DFT results

r2SCAN with HSE06 band edges predicts that La on Zn's site in ZnInGaO4 (space group R3m) (remark: a further charge may be stable; this method missed its lab check) has a most positive thermodynamically stable charge state of 1 e and a minimum stable charge state of 0.00 e. r2SCAN with HSE06 band edges gives Si_Zr in Pb2ZrTiO6 (PZT 50/50) (space group R3m) (remark: a further charge may be stable) a most positive thermodynamically stable charge state of 2 e and a minimum stable charge state of 0.00 e.